According to rev-vdW-DF2, La$_2$WO$_6$ (space group Pmn2$_1$, No. 31) (ε$_{biax}$ = -0.75% in the (001) plane) has a mean electron effective mass of 1.41 electron masses.
At the r2SCAN+D3(BJ) level, MgAg$_2$ZrSe$_4$ (space group I$\bar{4}$, No. 82) shows a mean electron effective mass of 0.87 electron masses.
According to rVV10, C$_{15}$H$_{30}$InN$_3$O$_3$S$_3$ (space group P$\bar{1}$, No. 2) (1.5 GPa) (remark: doubtful) has a mean electron effective mass of 4.87 electron masses.
According to DFT (PBEsol), PbSb2O6 (space group P-31m) (-0.75% uniaxial strain along [1-100]) has a mean electron effective mass of 0.40 electron masses.
According to r2SCAN meta-GGA, ZnPb$_4$S$_2$Se$_3$ (space group I$\bar{4}$m2, No. 119) has a mean electron effective mass of 0.63 electron masses.
According to r2SCAN+D3(BJ), tetragonal urea (CH$_4$N$_2$O) (4 GPa) has a mean electron effective mass of 0.75 electron masses.
In the lab, TlBr (Pm-3m) shows an electron mass of 0.5 m_e (cubic, polaron). At the MS0 level, cubic TlBr (space group Pm$\bar{3}$m, No. 221) shows a mean electron effective mass of 0.23 electron masses.
At the LAK level, Al2SnSe (space group I-42d) shows a mean electron effective mass of 0.11 electron masses.